Relaxed structures from a DFT study of an O vacancy near the interface of monoclinic ZrO2(001) on amorphous SiO2

They can include metastable forms and reference structures, such as a clean host or a free molecule. Learned potentials proposed many of the starting structures, and made any amorphous part.

A periodic cell (O355Si78Zr100), relaxed in HSE06:
533
Lattice="11.6852 11.6515 0 -11.4247 11.6515 0 0 0 26.6745" pbc="T T T"
O 0.55 4.12 0.096
O 2.893 8.709 0.134
O -3.539 8.885 0.121
O 8.023 8.906 0.127
O -8.061 11.422 0.105
O 3.491 11.419 0.111
O -0.818 13.485 0.146
O 0.67 15.769 0.092
O 3.025 20.362 0.127
O -0.945 1.845 0.152
O 1.187 6.805 0.247
O 1.312 18.464 0.231
O -5.188 15.833 0.356
O 6.363 15.837 0.361
O 0.594 9.38 0.534
O 2.932 13.949 0.543
O -8.616 13.953 0.543
O 0.729 21.038 0.529
O -1.822 5.344 0.567
O -3.91 11.926 0.646
O -1.693 17.005 0.562
Zr -5.792 11.48 0.664
Zr 5.76 11.493 0.688
O 7.648 11.929 0.659
O -6.092 7.086 0.825
O 5.467 7.088 0.827
Zr 3.547 6.826 1.024
Zr -1.471 9.072 1.007
Zr 3.672 18.478 1.015
Zr -1.335 20.732 1.005
Zr 0.811 2.253 1.278
Zr -3.721 4.516 1.288
Zr 0.937 13.903 1.273
Zr -3.589 16.168 1.285
Zr -2.229 12.441 1.438
Zr 9.33 12.446 1.442
Zr -6.64 14.864 1.427
Zr 4.913 14.869 1.432
Zr 0.141 5.636 1.625
Zr -9.117 10.186 1.584
Zr 2.438 10.187 1.587
Zr 0.271 17.291 1.618
Zr -4.689 8.049 1.698
Zr 6.872 8.052 1.698
O 3.678 4.926 1.808
O -10.206 11.976 1.821
O 1.345 11.974 1.82
O 3.803 16.579 1.804
O -5.638 9.816 1.91
O 5.922 9.816 1.916
O -3.035 14.358 1.852
O 8.52 14.361 1.859
O -0.686 19.072 2.05
O -0.818 7.416 2.055
O -1.356 10.787 2.437
O 10.201 10.79 2.436
O -5.918 13.123 2.394
O 5.638 13.124 2.4
O -3.757 6.218 2.499
O -3.625 17.871 2.494
O 0.916 3.819 2.588
O -8.244 8.451 2.61
O 3.313 8.451 2.615
O 1.046 15.471 2.582
O -2.857 8.731 2.749
O -0.628 1.759 2.789
O 1.743 6.323 2.839
O 8.702 8.732 2.751
O -7.659 11.049 2.823
O 3.901 11.051 2.821
O -0.501 13.41 2.785
O 1.871 17.977 2.833
O -5.056 15.693 2.874
O 6.497 15.693 2.879
O -1.138 5.168 3.271
O 1.259 9.824 3.301
O -3.229 12.215 3.315
O 8.331 12.219 3.322
O -7.865 14.524 3.265
O 3.691 14.527 3.267
O -1.006 16.82 3.264
O 1.388 21.475 3.297
O -5.618 7.653 3.532
O 5.941 7.654 3.531
Zr 2.66 4.655 3.746
Zr -11.197 11.66 3.704
Zr 0.356 11.66 3.702
Zr -4.212 13.967 3.738
Zr 7.345 13.969 3.744
Zr 2.787 16.308 3.743
Zr -1.973 7.036 3.756
Zr -6.668 9.435 3.787
Zr 4.89 9.435 3.788
Zr -1.842 18.688 3.753
Zr -2.81 10.395 4.125
Zr 8.746 10.396 4.127
Zr -7.417 12.72 4.055
Zr 4.138 12.72 4.058
Zr -0.604 3.392 4.2
Zr -5.18 5.746 4.21
Zr 1.795 8.011 4.165
Zr -0.474 15.043 4.193
Zr -5.048 17.398 4.205
Zr 1.924 19.663 4.162
O 4.374 5.427 4.523
O -4.831 10.111 4.5
O 6.727 10.113 4.503
O -9.465 12.442 4.456
O 2.09 12.442 4.454
O 4.502 17.078 4.522
O -2.615 3.06 4.56
O -0.223 7.611 4.612
O -2.485 14.711 4.552
O -0.093 19.264 4.61
O 1.31 3.676 5.147
O -0.932 10.656 5.078
O 10.624 10.657 5.079
O -5.526 12.991 5.067
O 6.029 12.992 5.071
O 1.439 15.327 5.142
O -3.279 5.989 5.16
O -7.888 8.33 5.197
O 3.668 8.33 5.198
O -3.148 17.641 5.152
O -0.294 1.481 5.39
O -2.504 8.449 5.416
O -7.116 10.807 5.391
O 4.44 10.808 5.391
O -0.164 13.131 5.385
O -4.746 15.457 5.436
O 6.81 15.459 5.44
O 2.234 17.774 5.45
O -2.371 20.101 5.418
O 2.106 6.123 5.453
O 1.378 9.059 5.95
O -7.802 13.728 5.939
O 3.753 13.728 5.939
O 1.507 20.711 5.949
O -0.973 4.434 6.002
O -3.203 11.411 5.956
O 8.353 11.412 5.96
O -0.843 16.085 5.995
O -5.548 6.658 6.093
O 6.009 6.659 6.09
Zr 1.614 1.75 6.337
Zr -5.209 11.049 6.34
Zr 6.347 11.052 6.342
Zr 1.743 13.401 6.334
Zr -3.001 4.09 6.403
Zr 3.969 6.409 6.425
Zr -0.603 8.686 6.392
Zr -2.871 15.74 6.396
Zr 4.097 18.06 6.425
Zr -0.473 20.337 6.394
Zr -1.442 12.075 6.744
Zr 10.113 12.077 6.746
Zr -6.067 14.426 6.75
Zr 0.783 5.109 6.827
Zr -3.79 7.408 6.831
Zr -8.418 9.737 6.782
Zr 3.139 9.738 6.782
Zr 5.488 14.427 6.752
Zr 0.911 16.759 6.823
Zr -3.659 19.061 6.827
O -4.764 9.2 7.149
O -9.382 11.542 7.087
O 2.175 11.543 7.086
O 4.418 4.577 7.19
O 6.794 9.203 7.15
O -2.362 13.915 7.187
O 9.193 13.917 7.191
O 4.546 16.229 7.19
O -0.131 6.916 7.287
O -0.002 18.566 7.284
O -0.596 10.374 7.678
O -5.179 12.721 7.693
O 6.376 12.723 7.696
O -0.467 22.026 7.678
O 1.656 3.397 7.758
O -2.92 5.714 7.823
O -7.527 8.035 7.807
O 4.03 8.036 7.806
O 1.785 15.047 7.754
O -2.792 17.366 7.808
O 0.122 1.295 8.004
O -6.711 10.6 7.977
O 4.846 10.602 7.978
O 0.251 12.945 7.999
O -4.327 15.303 8.04
O 7.227 15.305 8.047
O 2.487 5.962 8.082
O -2.107 8.255 8.082
O 2.614 17.613 8.082
O -1.975 19.907 8.089
O 2.019 9.381 8.54
O 2.148 21.032 8.542
O -2.541 11.739 8.554
O 9.016 11.742 8.559
O -7.117 14.108 8.578
O 4.433 14.108 8.577
O -0.318 4.751 8.67
O -4.84 7.095 8.731
O 6.717 7.096 8.728
O -0.19 16.399 8.663
Zr -10.447 11.211 8.931
Zr 1.109 11.211 8.928
Zr 3.356 4.249 9.024
Zr -5.832 8.885 8.992
Zr 5.727 8.886 8.992
Zr -3.44 13.546 8.953
Zr 8.119 13.553 8.959
Zr 3.482 15.9 9.023
Zr -1.231 6.577 9.129
Zr -1.104 18.223 9.127
Zr -6.685 12.263 9.321
Zr 4.872 12.266 9.322
Zr 0.161 2.93 9.422
Zr -2.1 9.925 9.389
Zr 9.454 9.93 9.391
Zr 0.288 14.579 9.418
Zr -4.394 5.26 9.486
Zr 2.518 7.628 9.488
Zr -4.261 16.908 9.471
Zr 2.642 19.278 9.49
O -8.691 11.906 9.711
O 2.866 11.903 9.713
O -4.092 9.607 9.778
O 7.464 9.608 9.784
O -1.833 2.456 9.941
O -1.705 14.094 9.939
O -6.273 16.588 9.914
O 5.277 16.585 9.916
O 0.544 7.17 9.968
O 0.669 18.819 9.968
O -0.222 10.232 10.235
O -0.094 21.882 10.237
O -4.794 12.511 10.293
O 6.763 12.518 10.294
O 2.153 14.865 10.35
O 2.029 3.213 10.352
O -7.114 7.811 10.433
O 4.447 7.815 10.427
O -2.405 17.069 10.438
O -2.536 5.442 10.474
O 0.482 0.997 10.611
O -6.356 10.305 10.564
O 5.202 10.313 10.566
O 0.612 12.648 10.604
O -4.018 14.97 10.577
O 7.543 14.977 10.584
O 2.872 5.643 10.675
O 2.996 17.29 10.677
O -1.766 7.979 10.783
O -1.64 19.614 10.802
O 2.128 8.933 11.14
O -7.072 13.289 11.106
O 4.484 13.296 11.105
O 2.253 20.574 11.145
O -2.518 11.049 11.181
O 9.039 11.052 11.184
O -0.213 3.918 11.305
O -0.092 15.565 11.3
O -4.807 6.188 11.585
Zr -9.082 12.869 11.583
Zr 2.471 12.872 11.579
Zr -2.141 15.316 11.643
O -4.665 17.847 11.59
Zr -2.258 3.67 11.658
Zr 4.759 5.978 11.674
Zr -4.428 10.541 11.659
Zr 7.126 10.55 11.664
Zr 4.876 17.625 11.678
Zr 0.118 8.333 11.756
Zr -5.249 13.876 11.829
Zr 6.308 13.882 11.83
Zr 0.244 19.974 11.765
Zr -7.683 9.546 11.935
Zr 3.874 9.557 11.933
Zr -0.724 11.641 11.88
Zr 10.835 11.634 11.887
Zr 1.577 4.637 12.072
Zr 1.694 16.287 12.075
O -3.948 8.832 12.427
O 7.601 8.849 12.441
O -8.505 11.234 12.376
O 3.055 11.245 12.385
Zr -3.075 7.095 12.454
O -6.384 15.531 12.54
O 5.166 15.531 12.543
Zr -2.945 18.765 12.473
O 1.481 6.953 12.609
O 1.603 18.586 12.605
O -0.468 9.929 12.737
O -0.345 21.57 12.738
O 2.573 2.921 12.904
O -4.179 12.347 12.932
O 7.38 12.352 12.928
O -1.735 13.304 12.889
O 9.826 13.309 12.878
O 2.697 14.573 12.902
O 4.025 7.795 13.038
O -7.548 7.792 13.053
O -6.048 10.617 13.128
O 5.499 10.62 13.139
O -3.752 14.75 13.087
O 7.805 14.753 13.091
O -1.999 16.642 13.146
O -2.093 4.959 13.189
O -0.985 7.118 13.226
O -10.738 12.273 13.223
O 0.812 12.287 13.211
O 3.318 5.466 13.307
O 3.436 17.111 13.314
O -0.852 18.774 13.257
Si 2.742 6.955 13.616
O -6.631 13.263 13.646
O 4.915 13.26 13.649
Si -7.39 14.774 13.589
Si 4.158 14.772 13.587
Si 2.854 18.599 13.626
O 0.499 4.843 13.686
Si -3.139 13.378 13.704
Si 8.425 13.38 13.697
O 0.6 16.485 13.684
Si -0.852 5.643 13.999
Si -0.756 17.278 13.991
O 1.605 9.901 14.297
Si -6.37 11.716 14.27
Si 5.178 11.718 14.282
O 1.709 21.526 14.313
O -3.404 6.984 14.438
Si -10.734 11.342 14.532
Si 0.82 11.355 14.518
O -3.247 18.69 14.462
O 2.325 7.478 15.094
O -7.625 11.146 15.069
O -0.678 11.077 15.125
O 10.872 11.078 15.124
O 3.941 11.154 15.118
O -7.468 15.231 15.091
O 4.082 15.228 15.09
O 2.414 19.111 15.102
O -3.236 13.361 15.329
O 8.348 13.353 15.32
O -5.299 11.926 15.447
O 6.271 11.933 15.437
O -0.949 5.499 15.614
Si 1.628 8.866 15.558
O -2.497 9.154 15.597
O -0.925 17.049 15.589
Si 1.761 20.513 15.593
O 9.082 9.173 15.736
O -9.912 11.998 15.786
O 1.636 12.029 15.765
Si -3.231 7.713 15.852
Si -3.082 19.374 15.899
O 0.081 8.7 15.968
Si -1.107 9.812 16.055
O 0.237 20.406 16.102
Si -0.955 21.522 16.14
Si -8.613 11.182 16.326
Si 2.908 11.198 16.337
Si -4.541 13.058 16.297
Si 7.037 13.065 16.279
O -4.674 7.911 16.53
O -5.432 14.411 16.533
O 6.158 14.426 16.496
Si 4.758 15.263 16.541
O 6.887 7.903 16.554
Si -6.832 15.256 16.561
O -9.018 9.645 16.695
O 2.47 9.665 16.702
O 4.706 5.174 16.915
O 4.884 16.832 16.885
O -2.402 6.947 17.044
Si -1.053 17.505 17.133
O -2.277 18.552 17.067
Si -1.13 5.96 17.153
O -7.937 14.587 17.52
O 3.675 14.597 17.521
O -1.234 10.297 17.571
O 10.372 10.495 17.612
O -7.957 11.937 17.579
O 3.513 11.942 17.624
O 0.322 18.214 17.6
O 0.188 6.736 17.69
O -6.903 7.744 17.723
O 4.65 7.758 17.733
O -4.213 12.414 17.742
O 7.353 12.433 17.731
Si -5.398 8.358 17.886
Si 6.155 8.374 17.895
O -5.176 9.948 17.989
O 6.389 9.965 17.978
Si 4.354 17.855 18.028
Si 4.211 6.22 18.054
O -1.34 4.777 18.284
O 2.633 6.151 18.327
O -1.283 16.343 18.283
O 2.775 17.761 18.27
Si -8.326 13.294 18.387
Si 3.192 13.341 18.388
O 1.532 1.598 18.729
O 1.612 13.406 18.67
Si -4.469 11.171 18.779
Si 7.082 11.197 18.769
Si 1.21 6.611 18.931
Si 1.319 18.108 18.858
Si -1.412 10.744 19.095
Si 10.143 10.791 19.17
O -4.856 7.726 19.292
O 6.694 7.765 19.311
O -0.701 12.18 19.272
O 5.012 5.735 19.366
O -3.009 10.807 19.406
O 8.535 10.857 19.426
O 5.128 17.364 19.354
O 10.891 12.172 19.555
O 1.395 8.032 19.684
O -7.404 13.365 19.694
O 4.064 13.375 19.728
O 1.361 19.496 19.664
Si -0.698 4.502 19.78
Si 0.482 13.135 19.798
Si -0.612 16.073 19.768
O 0.756 16.944 19.83
Si 0.425 1.52 19.91
O 0.584 5.494 19.929
O 5.994 11.54 19.909
O -0.213 2.988 20.024
O -5.529 11.501 19.952
O -0.594 21.261 20.046
Si -5.376 6.459 20.15
O -0.625 9.708 20.064
O -0.233 14.543 20.09
Si 6.182 6.494 20.166
O -4.148 5.454 20.376
O -4.005 17.154 20.405
O -9.711 10.227 20.516
Si 0.82 9.203 20.646
Si 0.841 20.709 20.568
Si 4.872 12.382 20.703
Si -6.571 12.456 20.727
O -1.749 4.78 20.98
O -1.592 16.508 20.983
O 1.235 12.44 21.071
O -10.219 12.665 21.261
O 3.705 11.431 21.376
Si 2.088 11.095 21.499
Si -3.221 4.943 21.594
O -6.033 6.838 21.591
O 5.514 6.881 21.599
Si -9.325 11.345 21.639
O -7.721 11.662 21.59
O -5.598 13.429 21.558
Si -3.053 16.682 21.619
O 5.765 13.324 21.66
O 0.545 8.558 22.131
O 7.843 15.161 22.123
O -6.161 15.914 22.096
O 5.365 15.874 22.091
O 0.691 20.252 22.121
O -3.651 15.267 22.207
Si 6.33 14.618 22.43
Si -5.159 14.69 22.44
Si 5.088 5.762 22.69
Si 5.209 17.377 22.682
O -3.232 6.099 22.757
O -3.065 17.856 22.761
O -9.796 10.709 23.079
O 1.725 10.662 23.06
O 3.598 5.883 23.24
O 3.718 17.513 23.23
Si 0.761 9.397 23.501
Si 0.914 21.093 23.485
O -5.504 5.877 23.967
O -5.353 14.144 23.961
O 6.208 14.146 23.983
O -5.351 17.559 23.963
O -0.511 21.585 24.044
Si -4.082 6.605 24.06
O -0.658 9.894 24.067
Si -3.941 18.308 24.066
O -4.308 8.187 24.308
O 7.233 8.229 24.321
O -1.195 12.341 24.441
O 10.358 12.364 24.444
O -0.202 3 24.522
O 1.737 4.703 24.462
O -0.082 14.642 24.52
O 1.857 16.346 24.461
O -3.163 10.456 24.565
O 8.401 10.478 24.569
Si 3.247 5.2 24.674
O 1.358 8.471 24.684
O -7.872 13.109 24.677
O 3.69 13.099 24.683
Si 3.368 16.842 24.671
O 1.495 20.157 24.67
O -0.735 5.524 24.857
Si -1.646 10.844 24.895
Si 9.92 10.863 24.892
O -0.613 17.172 24.852
Si -6.591 14.102 24.98
Si 4.963 14.098 24.993
O -7.244 15.569 25.032
O 4.299 15.561 25.042
Si 0.354 4.382 25.162
Si 0.473 16.025 25.158
Si -0.349 1.623 25.308
Si -4.17 9.444 25.347
Si -0.222 13.26 25.302
O -3.309 6.045 25.374
Si 7.388 9.479 25.36
O -3.178 17.728 25.375
O 3.465 6.227 25.846
O -5.499 10.247 25.771
O 6.059 10.279 25.782
O -10.273 12.726 25.755
O 1.28 12.719 25.751
O 3.589 17.879 25.836
Si -1.774 6.24 25.863
Si -1.64 17.903 25.86
O -1.333 7.751 26.105
Si 2.913 12.748 26.066
Si -8.639 12.754 26.066
O -1.193 19.415 26.096
Si 1.396 8.286 26.285
Si 1.527 19.947 26.271
O -6.158 13.501 26.439
O -1.512 10.836 26.514
O 10.057 10.845 26.51
O 5.394 13.504 26.454
